Computed values

r2SCAN+SOC run on Al₇CuCa₂ (P4mm) finished: mean atomic volume = 19.8 Å^3/atom
r2SCAN run on Zn₃Ru (Pmmm) finished: theoretical energy band gap = 0.00 eV
optPBE-vdW run on GaY₂ (I4/mmm) (remark: without LO-TO splitting) finished: maximum zone-center phonon frequency (no LO-TO splitting) = 145 cm-1
PBEsol run on ScIn3Te6 (R3) finished: single-crystal elastic constant C44 = 9.57 GPa, polycrystalline Poisson's ratio ν (Hill average) = 0.390, longitudinal acoustic velocity (polycrystalline average) = 3.255 km/s, aggregate shear-wave velocity V_S = 1.380 km/s, θ_D from elastic constants = 147.2 K